Computed values

* triclinic PtCu4Ag in P-1: r2SCAN volume 13.2 Å³ per atom
* trigonal RbGaSiO4 in P31c: r2SCAN mean Bader basin volume (Rb) 24.9 Å³, mean Bader basin volume (Ga) 8.7 Å³, mean Bader basin volume (Si) 2.8 Å³, mean Bader basin volume (O) 17.3 Å³
* monoclinic KAsSeS in Cc: r²SCAN+rVV10 volume 29.1 Å³ per atom
* TlFe(PO4)2 in I-4m2: r²SCAN+U electron density of states mass 12 m_e, effective density of conduction states at 300 K 1e+21 per cm³, distance to the next conduction band of its spin 0.03 eV, hole mass 3.9 m_e, hole density of states mass 5.0 m_e, effective density of valence states at 300 K 2.8e+20 per cm³
* NaBeGaCl4 in P21/m: r2SCAN electron mass (along b) 0.99 m_e, electron mass (at 8° from c) 1.5 m_e, electron mass (at 8° from the normal to the bc plane) 1.9 m_e
* BaCa4Ag2 in P21/m: r2SCAN formation energy -0.15 eV per atom
* monoclinic PoSeS in P21/m: r²SCAN shifted to the HSE06 gap+SOC refractive index at long wavelengths 4.52, electronic permittivity 20.4, refractive index at 589 nm 4.93, birefringence at long wavelengths 0.617, birefringence at 589 nm 0.081, onset of direct absorption at 1 per μm 0.67 eV
* triclinic VO2 (vanadium(IV) oxide) in P1: HSE06 sizes of the largest moments within atomic spheres (V) 0.85 μB